Relaxed structures from a DFT study of Mg on Si's site at the perfect screw dislocation in SiC (F-43m)

They can include metastable forms and reference structures, such as a clean host or a free molecule. Learned potentials proposed many of the starting structures, and made any amorphous part.

The defect in the dipole's cell (C288MgSi287, charge +1, net moment 1 μB), relaxed in r2SCAN:
576
Lattice="16.3671 -15.1168 1.5399 15.8743 15.1168 -1.5401 0 0 12.3218" pbc="T T T"
Si 23.154 7.878 -0.737
C 10.642 7.19 -0.578
C 21.362 7.277 -0.587
Si 10.643 5.304 -0.525
Si 12.425 7.827 -0.47
Si 19.552 10.427 -0.455
C 14.237 4.707 -0.388
C 19.585 4.759 -0.443
Si 16.011 5.357 -0.383
C 16.002 7.244 -0.413
Si 17.781 7.892 -0.44
C 12.422 9.714 -0.442
C 17.771 9.78 -0.395
Si 14.197 10.364 -0.365
Si 14.263 2.821 -0.279
C 14.176 12.251 -0.248
Si 15.94 12.911 -0.215
C 10.924 -0.391 0.048
Mg 25.913 0.259 -0.011
Si 31.335 0.305 0.031
C 15.879 14.797 -0.015
Si 4.421 0.369 0.074
C 19.779 -2.81 0.297
Si 10.878 -2.278 0.298
C 4.373 2.249 0.303
Si 21.555 -2.169 0.363
Si 27.676 2.81 0.39
C 9.129 -2.987 0.528
Si 6.147 2.868 0.505
Si 9.096 -4.813 0.609
C 25.887 2.314 0.579
C 6.144 4.756 0.582
C 23.406 -5.338 0.653
Si 24.066 5.365 0.722
C 7.285 -5.357 0.85
Si 7.939 5.339 0.81
C 7.945 7.232 0.762
C 24.066 7.246 0.753
Si 25.192 -4.735 0.883
C 25.169 -2.763 0.942
C 22.265 4.787 0.922
Si 9.738 7.832 0.913
Si 22.258 2.932 0.989
Si 20.465 7.91 0.99
C 20.461 9.8 1.04
C 8.27 -0.459 1.124
C 9.805 2.145 1.072
C 11.553 4.684 1.059
Si 13.333 5.325 1.126
Si 18.686 5.385 1.106
C 13.324 7.213 1.087
C 18.682 7.271 1.083
Si 15.103 7.86 1.127
Si 11.521 10.348 1.076
C 3.65 -2.798 1.208
Si 26.97 -2.22 1.188
Si 5.422 -2.134 1.151
C 20.499 2.251 1.201
Si 11.576 2.795 1.172
C 16.912 4.737 1.166
C 15.092 9.746 1.166
Si 16.868 10.398 1.171
C 15.167 2.194 1.297
Si 16.93 2.851 1.271
C 16.838 12.284 1.29
Si 20.5 0.37 1.442
C 18.768 -0.291 1.52
Si 9.948 0.267 1.462
Si 15.226 0.308 1.502
C 5.316 -0.255 1.583
C 13.476 -0.349 1.552
Si 1.752 0.34 1.558
Si 28.707 0.304 1.602
Si 13.521 -2.234 1.745
C 26.99 -0.38 1.68
C 15.404 -12.924 1.767
Si 17.173 -12.267 1.782
C 17.091 -2.831 1.761
Si 18.854 -2.175 1.773
Si 3.475 2.875 1.846
C 17.154 -10.38 1.886
Si 13.583 -9.78 1.933
Si 18.931 -9.735 1.944
Si 15.351 -7.252 1.924
C 15.341 -5.366 1.883
Si 17.115 -4.719 1.879
C 11.758 -2.885 1.854
C 28.621 2.184 1.852
C 11.806 -10.411 2.009
C 13.574 -7.894 1.965
C 18.928 -7.846 1.967
C 20.711 -5.316 2.008
Si 11.767 -4.768 1.963
C 22.514 -2.789 2.035
Si 8.181 -2.246 2.015
Si 9.987 -7.276 2.134
Si 20.71 -7.21 2.06
C 9.988 -5.4 2.129
Si 22.501 -4.698 2.135
Si 6.997 0.445 2.109
C 7.053 2.309 2.098
Si 24.992 2.873 2.152
C 24.97 4.749 2.216
Si 23.157 7.891 2.347
C 26.106 -5.394 2.444
C 8.859 4.698 2.423
Si 6.378 -4.69 2.452
C 6.386 -2.79 2.546
Si 23.123 0.464 2.53
C 23.182 2.312 2.479
Si 8.859 2.804 2.491
Si 21.364 5.4 2.503
C 10.638 7.208 2.499
C 21.365 7.281 2.497
Si 24.306 -2.233 2.555
C 19.585 4.762 2.638
Si 10.645 5.315 2.553
Si 12.422 7.836 2.605
Si 17.78 7.889 2.64
C 12.413 9.728 2.633
Si 19.55 10.422 2.625
C 27.882 -2.872 2.731
Si 19.594 2.881 2.74
C 14.233 4.701 2.691
Si 16.009 5.354 2.697
C 16.001 7.24 2.666
C 17.771 9.776 2.684
Si 14.193 10.369 2.714
Si 2.729 -2.174 2.814
Si 29.654 -2.227 2.849
C 12.482 2.16 2.775
C 17.832 2.227 2.83
Si 14.255 2.814 2.801
C 14.168 12.256 2.834
Si 15.936 12.913 2.87
C 21.453 -0.252 3
Si 12.535 0.279 3.041
Si 17.874 0.342 3.028
C 10.733 -0.374 3.133
C 2.629 -0.292 3.067
C 16.131 -0.32 3.068
C 29.632 -0.343 3.081
Si 31.371 0.316 3.107
Si 4.365 0.36 3.148
C 15.877 14.798 3.081
Si 26.087 0.306 3.188
C 18.076 -12.89 3.3
Si 14.514 -12.287 3.346
C 14.424 -2.862 3.301
Si 16.185 -2.205 3.266
C 14.486 -10.401 3.448
Si 16.261 -9.756 3.437
C 18.021 -5.335 3.445
Si 14.443 -4.747 3.415
C 19.777 -2.797 3.379
Si 10.836 -2.249 3.378
Si 21.547 -2.142 3.436
C 4.371 2.251 3.384
C 19.829 -10.357 3.491
C 16.251 -7.869 3.465
Si 12.675 -7.275 3.522
Si 18.029 -7.225 3.49
C 12.67 -5.393 3.488
Si 19.799 -4.693 3.503
C 24.406 -0.447 3.464
Si 27.704 2.814 3.451
Si 10.896 -9.784 3.594
Si 21.609 -9.728 3.627
C 10.893 -7.907 3.632
C 21.609 -7.845 3.633
C 9.047 -2.815 3.604
C 25.922 2.175 3.574
Si 6.136 2.922 3.596
C 23.408 -5.362 3.734
Si 9.066 -4.736 3.687
C 6.139 4.783 3.669
Si 23.401 -7.25 3.788
Si 24.058 5.371 3.803
C 7.944 7.23 3.845
C 24.06 7.251 3.838
C 7.28 -5.337 3.932
Si 7.941 5.341 3.893
Si 25.217 -4.815 3.967
C 25.252 -2.981 4.034
C 22.266 4.763 4.008
Si 9.738 7.823 4.012
Si 22.26 2.88 4.081
C 11.547 4.673 4.138
Si 20.46 7.909 4.072
C 20.454 9.793 4.122
Si 5.423 -2.156 4.23
C 9.785 2.117 4.174
C 16.909 4.736 4.246
Si 13.329 5.32 4.204
Si 18.683 5.384 4.187
C 13.322 7.209 4.162
C 18.679 7.268 4.164
Si 15.102 7.858 4.205
C 15.092 9.746 4.243
Si 11.519 10.335 4.171
C 3.649 -2.809 4.287
Si 27.002 -2.267 4.289
C 20.493 2.251 4.282
Si 11.566 2.779 4.258
Si 16.869 10.398 4.251
C 15.165 2.193 4.374
Si 16.928 2.851 4.35
C 16.841 12.285 4.369
Si 20.532 0.373 4.507
C 13.473 -0.353 4.599
C 27.048 -0.383 4.592
C 5.257 -0.29 4.641
C 18.779 -0.286 4.595
Si 15.221 0.306 4.563
Si 6.977 0.417 4.626
Si 9.901 0.242 4.72
Si 1.755 0.34 4.656
Si 28.747 0.287 4.659
C 15.42 -12.916 4.847
C 17.089 -2.829 4.844
Si 13.516 -2.238 4.813
Si 17.184 -12.263 4.863
C 11.752 -2.891 4.911
Si 18.852 -2.171 4.853
C 28.623 2.169 4.921
Si 3.475 2.874 4.931
C 17.159 -10.377 4.967
Si 13.584 -9.781 5.013
Si 18.933 -9.735 5.024
C 13.572 -7.896 5.047
C 18.926 -7.849 5.047
Si 15.351 -7.252 5.006
C 15.341 -5.366 4.966
Si 11.764 -4.772 5.031
Si 17.115 -4.718 4.96
C 11.802 -10.419 5.088
Si 20.707 -7.219 5.139
C 20.702 -5.33 5.086
C 22.488 -2.825 5.09
C 24.38 -0.468 5.143
Si 9.983 -7.276 5.199
C 9.984 -5.4 5.18
Si 22.488 -4.718 5.204
C 7.041 2.24 5.157
Si 24.963 2.818 5.209
Si 8.175 -2.298 5.273
C 24.967 4.708 5.27
Si 23.153 7.882 5.429
Si 6.367 -4.704 5.542
Si 24.293 -2.306 5.452
C 8.849 4.686 5.502
C 26.106 -5.413 5.555
C 6.367 -2.818 5.65
C 8.264 -0.468 5.61
C 23.158 2.253 5.584
Si 8.838 2.794 5.57
Si 10.643 5.299 5.634
Si 21.358 5.402 5.575
C 10.642 7.181 5.579
C 21.361 7.279 5.575
C 19.582 4.761 5.718
C 16.001 7.243 5.747
Si 12.424 7.821 5.686
Si 17.78 7.891 5.721
C 12.422 9.703 5.711
Si 19.551 10.426 5.707
C 27.874 -2.898 5.83
Si 19.589 2.879 5.819
C 14.236 4.707 5.771
Si 16.011 5.356 5.778
C 17.771 9.779 5.766
Si 14.194 10.36 5.794
Si 2.734 -2.17 5.895
Si 29.638 -2.241 5.94
C 12.5 2.163 5.857
C 17.826 2.225 5.91
Si 14.263 2.821 5.881
C 14.171 12.246 5.912
Si 15.934 12.908 5.948
C 16.111 -0.32 6.145
C 21.366 -0.295 6.092
Si 12.618 0.279 6.119
Si 17.862 0.34 6.097
Si 26.014 0.251 6.052
Si 23.077 0.431 6.088
C 10.924 -0.391 6.209
C 29.589 -0.356 6.175
C 2.659 -0.287 6.156
Si 31.342 0.306 6.2
Si 4.421 0.368 6.239
C 15.87 14.792 6.155
Si 16.174 -2.206 6.344
C 18.076 -12.89 6.385
Si 14.515 -12.291 6.424
C 14.411 -2.86 6.38
C 14.484 -10.406 6.527
Si 16.259 -9.759 6.516
C 16.248 -7.873 6.545
C 18.016 -5.342 6.526
Si 14.435 -4.747 6.496
C 19.768 -2.813 6.459
Si 10.878 -2.278 6.459
Si 21.535 -2.164 6.503
C 4.371 2.247 6.466
Si 27.684 2.785 6.513
C 19.828 -10.357 6.574
Si 12.668 -7.277 6.603
Si 18.025 -7.23 6.57
C 12.659 -5.391 6.569
Si 19.793 -4.703 6.581
C 25.895 2.122 6.609
Si 10.888 -9.794 6.67
Si 21.607 -9.724 6.718
C 10.882 -7.906 6.71
C 21.607 -7.842 6.717
C 9.129 -2.986 6.69
Si 6.145 2.864 6.668
C 6.141 4.75 6.743
C 23.399 -5.355 6.813
Si 9.095 -4.812 6.772
Si 23.401 -7.25 6.87
Si 24.064 5.354 6.875
C 7.941 7.218 6.923
C 24.065 7.238 6.916
C 7.284 -5.354 7.015
Si 25.189 -4.768 7.044
Si 7.936 5.33 6.971
C 25.172 -2.847 7.101
Si 22.251 2.936 7.144
C 22.259 4.791 7.083
Si 9.737 7.81 7.074
C 9.804 2.144 7.233
C 11.552 4.682 7.221
C 13.323 7.21 7.248
C 18.681 7.27 7.245
Si 20.463 7.91 7.152
C 20.461 9.8 7.201
Si 11.521 10.319 7.234
Si 5.422 -2.135 7.313
C 8.27 -0.459 7.285
Si 11.576 2.793 7.333
C 16.91 4.736 7.328
Si 13.332 5.323 7.287
Si 18.685 5.385 7.268
Si 15.101 7.858 7.288
C 15.09 9.744 7.327
Si 16.866 10.396 7.332
C 3.65 -2.799 7.37
Si 26.957 -2.266 7.359
C 20.49 2.25 7.361
Si 16.929 2.85 7.434
C 15.166 2.193 7.459
C 16.836 12.281 7.451
C 26.824 -0.387 7.623
Si 9.948 0.266 7.623
Si 20.465 0.36 7.584
C 13.475 -0.351 7.714
C 5.316 -0.256 7.746
C 18.741 -0.296 7.679
Si 1.746 0.337 7.725
Si 15.225 0.308 7.664
Si 28.641 0.274 7.73
C 15.408 -12.924 7.929
Si 17.175 -12.268 7.946
C 17.08 -2.836 7.921
Si 13.52 -2.236 7.907
Si 18.84 -2.179 7.929
C 17.153 -10.381 8.048
C 15.336 -5.372 8.044
Si 17.109 -4.723 8.038
C 11.757 -2.887 8.015
C 28.588 2.155 7.998
Si 3.471 2.871 8.009
Si 13.575 -9.793 8.091
Si 18.929 -9.738 8.105
C 13.566 -7.906 8.125
C 18.924 -7.85 8.128
Si 15.346 -7.259 8.085
Si 11.766 -4.771 8.124
C 11.79 -10.44 8.162
Si 20.705 -7.218 8.22
C 20.701 -5.326 8.168
C 22.497 -2.81 8.185
Si 8.181 -2.246 8.176
Si 9.985 -7.281 8.296
C 9.986 -5.404 8.291
Si 22.49 -4.718 8.289
Si 6.997 0.444 8.272
C 7.052 2.308 8.26
Si 24.978 2.802 8.287
C 24.979 4.693 8.346
Si 23.157 7.886 8.505
C 26.106 -5.43 8.603
Si 6.377 -4.69 8.615
Si 23.069 0.466 8.55
C 23.168 2.313 8.641
C 8.858 4.694 8.586
C 6.386 -2.79 8.709
Si 24.298 -2.315 8.656
Si 8.859 2.802 8.654
Si 10.645 5.31 8.717
Si 21.362 5.401 8.664
C 10.637 7.201 8.665
C 21.364 7.281 8.659
C 19.585 4.762 8.8
C 16 7.24 8.828
Si 12.422 7.83 8.77
Si 17.779 7.889 8.802
C 12.413 9.716 8.798
C 17.77 9.775 8.846
Si 19.55 10.421 8.787
C 27.875 -2.925 8.873
C 12.482 2.159 8.937
Si 19.595 2.879 8.901
C 14.233 4.701 8.853
Si 16.009 5.353 8.859
Si 14.19 10.365 8.875
Si 2.727 -2.176 8.976
Si 29.632 -2.246 9.008
C 17.833 2.226 8.994
Si 14.255 2.814 8.964
C 14.161 12.252 8.993
Si 15.929 12.909 9.028
C 21.424 -0.26 9.143
C 29.566 -0.361 9.223
C 2.627 -0.294 9.23
C 16.129 -0.322 9.234
Si 12.535 0.279 9.203
Si 17.871 0.341 9.191
C 15.859 14.795 9.233
C 10.733 -0.375 9.294
Si 26.048 0.229 9.292
Si 31.327 0.303 9.265
Si 4.363 0.359 9.31
Si 16.182 -2.208 9.428
C 18.069 -12.894 9.465
Si 14.494 -12.305 9.503
C 14.422 -2.866 9.463
C 19.763 -2.805 9.534
Si 10.836 -2.25 9.539
C 24.313 -0.519 9.494
C 4.369 2.249 9.546
C 14.472 -10.416 9.607
Si 16.251 -9.765 9.597
C 16.243 -7.877 9.626
C 12.667 -5.401 9.65
C 18.013 -5.341 9.605
Si 14.44 -4.752 9.577
Si 21.523 -2.145 9.571
Si 27.682 2.78 9.609
C 19.824 -10.362 9.653
Si 10.893 -9.807 9.749
Si 12.67 -7.285 9.683
Si 18.022 -7.232 9.651
Si 19.79 -4.7 9.661
C 25.899 2.109 9.722
Si 21.605 -9.735 9.788
C 10.89 -7.926 9.79
C 21.604 -7.854 9.793
Si 9.066 -4.739 9.848
C 9.047 -2.817 9.766
Si 6.135 2.921 9.758
C 6.138 4.782 9.831
Si 23.396 -7.266 9.947
C 23.399 -5.383 9.891
Si 24.062 5.348 9.95
C 7.944 7.229 10.007
C 24.064 7.235 9.99
C 7.28 -5.341 10.093
Si 25.212 -4.855 10.118
Si 7.941 5.34 10.055
C 25.237 -3.032 10.162
Si 22.267 2.882 10.229
C 22.267 4.761 10.167
Si 9.738 7.823 10.177
Si 20.46 7.909 10.233
C 9.785 2.117 10.336
C 11.547 4.673 10.302
Si 18.684 5.384 10.349
C 13.322 7.209 10.328
C 18.679 7.268 10.325
C 20.454 9.792 10.283
Si 11.521 10.331 10.337
C 3.649 -2.81 10.448
Si 26.994 -2.331 10.423
Si 5.423 -2.156 10.391
C 20.501 2.249 10.444
Si 11.566 2.779 10.421
C 16.91 4.736 10.409
Si 13.329 5.32 10.368
Si 15.102 7.858 10.368
C 15.092 9.746 10.406
Si 16.868 10.398 10.411
C 15.166 2.193 10.537
Si 16.93 2.851 10.513
C 16.84 12.286 10.527
C 27 -0.514 10.631
Si 15.222 0.306 10.728
Si 20.542 0.372 10.656
C 13.474 -0.354 10.763
C 5.258 -0.29 10.801
C 18.789 -0.288 10.765
Si 28.668 0.247 10.833
Si 1.745 0.338 10.812
Si 6.978 0.418 10.787
Si 9.901 0.242 10.881
C 15.393 -12.928 11.009
Si 17.166 -12.272 11.025
C 17.09 -2.831 11.006
Si 13.516 -2.239 10.975
Si 18.854 -2.173 11.015
C 24.09 -0.614 10.951
C 17.149 -10.385 11.128
C 15.338 -5.37 11.128
Si 17.113 -4.721 11.121
C 11.753 -2.893 11.072
C 28.578 2.143 11.096
Si 3.471 2.874 11.091
C 11.789 -10.444 11.249
Si 13.573 -9.796 11.175
Si 18.927 -9.741 11.185
C 13.566 -7.907 11.208
C 18.921 -7.854 11.208
Si 15.346 -7.259 11.167
C 20.695 -5.336 11.244
Si 11.764 -4.775 11.192
C 22.463 -2.846 11.245
Si 20.703 -7.226 11.298
C 9.984 -5.405 11.339
C 7.042 2.24 11.318
Si 9.985 -7.284 11.356
Si 22.483 -4.74 11.36
Si 8.175 -2.298 11.433
Si 24.971 2.817 11.409
C 24.973 4.712 11.43
Si 24.287 -2.369 11.572
C 26.104 -5.409 11.72
Si 6.367 -4.705 11.702
C 23.167 2.262 11.738
Si 8.839 2.796 11.732
C 8.85 4.69 11.664
Si 21.362 5.4 11.735
C 6.367 -2.819 11.81
C 8.264 -0.469 11.771
C 27.872 -2.905 11.995
C 12.5 2.164 12.018
Si 19.595 2.878 11.979
Si 2.734 -2.17 12.054
Si 29.637 -2.243 12.102
C 17.832 2.225 12.073
Si 23.124 0.451 12.177
C 29.578 -0.358 12.332
C 2.658 -0.286 12.311
C 16.119 -0.319 12.309
C 21.406 -0.303 12.267
Si 12.618 0.279 12.28
Si 17.873 0.341 12.263
C 18.069 -12.892 12.543
C 14.414 -2.859 12.542
Si 16.179 -2.205 12.506
Si 14.486 -12.308 12.59
C 14.474 -10.417 12.689
C 19.827 -10.357 12.734
Si 16.252 -9.766 12.677
C 16.246 -7.877 12.706
Si 18.025 -7.231 12.732
C 12.661 -5.39 12.73
C 18.018 -5.341 12.687
Si 14.437 -4.746 12.657
Si 19.797 -4.702 12.744
Si 10.894 -9.794 12.834
Si 12.669 -7.276 12.764
Si 21.607 -9.721 12.879
C 10.884 -7.905 12.871
C 21.61 -7.836 12.878
Si 23.405 -7.241 13.031
